| Formula | Symmetry | Case | Functional | Remark | Work function φ [eV] |
|---|---|---|---|---|---|
| BaSi | Pnma | (010) surface, 10.2 Å film | r²SCAN | - | 2.54 |
| FeCo2Al3 | P4/mmm | (110) surface, 8.0 Å film | r²SCAN | doubtful | 4.67 |
| CaGe3 | - | (101) thin film, roughly 13 Å in thickness, outermost Ge sites occupied by Ga | r²SCAN | - | 4.13 |
| (10-10) Y3PdIn2Al3 surface | P-62m | thickness t = 6.2 Å | vdW-DF3-opt2 | - | 3.65 |
| (10-10) MgRh3In2 surface | P-3m1 | thickness t = 7.7 Å | HSE06 | doubtful | 4.26 |
| PtTa2Se6 | - | neutral tantalum-site vacancy (V_Ta) in a sheet, calculated in a cell of 27 atoms | PBEsol | doubtful | 5.00 |
| Ti4Fe2As3 | Amm2 | (010) surface, 16.6 Å film | r²SCAN | doubtful | 3.82 |
| (100) Ba5Sr4 surface | I4/mmm | thickness t = 21.5 Å | GAM | - | 2.46 |
| (10-10) NiIn6Bi2 surface | P-62m | thickness t = 6.9 Å | LDA | - | 4.32 |
| (110) MgMo4Ir5 surface | P4/mmm | thickness t = 7.8 Å | r2SCAN+rVV10 | - | 4.79 |
| (100) BaCoSi2 surface | Pmmn | thickness t = 9.7 Å | LDA | - | 2.77 |
| (110) BaLa3 surface | P4/mmm | thickness t = 13.1 Å | r²SCAN | - | 2.51 |
| Nb4Pt | C2/m | (100) surface, 6.6 Å film | SOGGA | - | 3.56 |
| (10-10) Sr2Au3Al6 surface | P-62m | thickness t = 13.7 Å | HSE06 | - | 3.11 |
| (100) IrRhNi2 surface | I-4m2 | thickness t = 3.6 Å | PBEsol | - | 5.30 |
| (001) Eu5Pd2 surface | C2/c | thickness t = 3.8 Å | PBEsol | - | 2.64 |
| (110) MnFeAl surface | I4mm | thickness t = 9.4 Å | PBEsol | doubtful | 4.81 |
| (110) Ti3RhZn2 surface | P4mm | thickness t = 8.8 Å | PBEsol | - | 4.49 |
| (110) Pt4Cu surface | I4/m | thickness t = 4.3 Å | v2-sregTM | - | 5.54 |
| (11-20) Nb2SC MAX phase surface | - | thickness t = 8.2 Å | PBEsol | - | 4.09 |
| (100) NbNiAl2 surface | I-4m2 | thickness t = 3.8 Å | HSE06 | doubtful | 3.93 |
| (100) V10Mn surface | C2/m | thickness t = 20.6 Å | LDA | - | 4.18 |
| (100) HfCoSi surface | P4/nmm | thickness t = 11.1 Å | PBEsol | - | 4.13 |
| (100) TiPd5Cu2 surface | I4/mmm | thickness t = 3.9 Å | r²SCAN | - | 4.77 |
| (11-20) BaIrNiZn surface | R3m | thickness t = 8.5 Å | r²SCAN | - | 3.21 |
| (100) LaAg2Zn2 surface | I4/mmm | thickness t = 4.3 Å | HSE12s | - | 3.65 |
| (110) HfNbMnCo surface | F-43m | thickness t = 6.5 Å | PBEsol | - | 4.35 |
| MgY2S3 | I4/mmm | (001) surface, 8.2 Å film | r²SCAN | - | 2.00 |
| (110) V3W6Cr2 surface | C2/m | thickness t = 8.5 Å | HSE06 | - | 4.72 |
| (010) MgRhSi2 surface | Cmcm | thickness t = 13.4 Å | LDA | - | 3.93 |
| (100) Sn2HgBi2 surface | P-1 | thickness t = 8.8 Å | r2SCAN-L | - | 4.21 |
| (100) Au3In4Sn2 surface | I-4m2 | thickness t = 7.0 Å | r²SCAN | doubtful: the cell's symmetry or starting geometry may have kept it from a lower structure | 4.31 |